First-principles data

* ordered Cs1.5Rb0.5TlI3 (space group #12): r²SCAN+rVV10 calculated smallest same-k valence-to-conduction gap with SOC 3.41 eV